DFT results

[r²SCAN] Fe5Co6Ga in No. 71: bulk elastic modulus = 203 GPa
[r²SCAN] Li4IrO5 in No. 87: atomization energy per atom with SOC = 4.34 eV per atom
[r²SCAN] CoPtZn6 in Fmmm: Co 3d PDOS at EF (states/eV/Co atom) = 0.41, Pt 5d PDOS at EF (states/eV/Pt atom) = 0.12, Zn 3d PDOS at EF (states/eV/Zn atom) = 0.008
[r²SCAN] Y2ZrIr4Ga3 in No. 115: wavelength of the reflectance dip = 550 nm, dip reflectance = 46 %
[r²SCAN] K3B3O4(OH)4·2H2O in Cmc21: 3p orbital population per K atom (occupied states) = 6.0, occupied K 3p band centre relative to the VBM = -11.41 eV, 1s orbital population per H atom (occupied states) = 0.4, occupied H 1s band centre relative to the VBM = -6.40 eV, 2p orbital population per B atom (occupied states) = 1.1, occupied B 2p band centre relative to the VBM = -4.87 eV
[r2SCAN with spin–orbit coupling] CsBiP2S6 in No. 4: spin-orbit-induced spin splitting in the valence band = 15 meV, valence-band spin-splitting coefficient α = 0.09 eV Å, SOC-induced conduction-band spin splitting = 60 meV, spin-splitting coefficient α for conduction electrons = 0.27 eV Å
[r²SCAN] PdAu6Zn2 in No. 12: average Bader volume per Pd atom = 15.7 Å^3, average Bader volume per Au atom = 18.3 Å^3, average Bader volume per Zn atom = 11.3 Å^3
[r2SCAN+rVV10] C20H20F6PS12 in No. 1: average partial charge on carbon by Bader partitioning = -0.18 e, average partial charge on hydrogen by Bader partitioning = 0.07 e, average partial charge on phosphorus by Bader partitioning = 3.99 e, average partial charge on sulfur by Bader partitioning = 0.26 e, average partial charge on fluorine by Bader partitioning = -0.83 e